r²SCAN+rVV10 run on bare (110) face of tungsten, dicarbonyl(methylcyclopentadienyl)(nitrosyl)molybdenum adsorbed, 1.13 nm² supercell (remark: a bond of the adsorbed molecule is much longer than in the gas) finished: d(Mo_ads–W_surf), shortest = 2.66 angstrom